Crystal; Space group; Theory; Average volume per atom [Å^3/atom]
KCu3MnS4; #215; revPBE; 22.5